First-principles data

PBE+D3(BJ) gives a two-dimensional structure of monoclinic AgP₂VSe₆ (C2, monoclinic) (2-layer) a magnetic moment of 0.20 Bohr magnetons per atom.
WC gives L12 Pt₃Pr a magnetic moment of 0.37 Bohr magnetons per atom.
DFT-PBEsol predicts that the (0001) surface plane of hexagonal close-packed terbium (t_film = 5.8 Å) (remark: not the ground state; doubtful: the run may have ended in a false, metastable or unconverged electronic or spin state) has a magnetic moment of 6.94 Bohr magnetons per atom.
DFT-PBEsol gives the (001) surface plane of orthorhombic iron monoboride (FeB) (Pnma, orthorhombic) (t_film = 9.9 Å) a magnetic moment of 0.76 Bohr magnetons per atom.
vdW-DF-cx gives tetragonal WCuSrBaO₆ (I4̄, tetragonal) (remark: doubtful: it relaxed to a cell whose proportions differ from the given one's by over 8%) a magnetic moment of 0.00 Bohr magnetons per atom.
DFT-PBE gives the (110) surface plane of cubic ZnMn (Pm3̄m, cubic) (t_film = 10.4 Å) a magnetic moment of 1.55 Bohr magnetons per atom.
RPBE gives Suzuki-type MnNa₆Cl₈ a magnetic moment of 0.33 Bohr magnetons per atom.
DFT-r2SCAN predicts that cubic Co₃FeTi₄ (Im3̄m, cubic) has a magnetic moment of 0.35 Bohr magnetons per atom.